First-principles data

crystal & symmetry & functional & remark & static dielectric constant κ \\
\hline
AuAlSe₂ & P4₂/m & PBEsol & - & 7 \\
palladium dioxide & P3̄m1 & LDA & doubtful: it relaxed to a cell whose proportions differ from the given one's by over 8% & 14 \\